Calculated properties

Calculations on an ordered monolayer of the thiol C6H6S (R-SH → RS* + ½ H2, R = phenyl) on unmodified nickel (111) (3.85 molecules per nm², 2 per cell) with BEEF-vdW on rev-vdW-DF2 geometries (remark: not checked against measurements; uncertain by about 0.2 μB; a ring has leant over, and binds through its carbons) yield an adsorption-induced change in the spin magnetic moment of the ferromagnetic slab of -0.6 μB per molecule.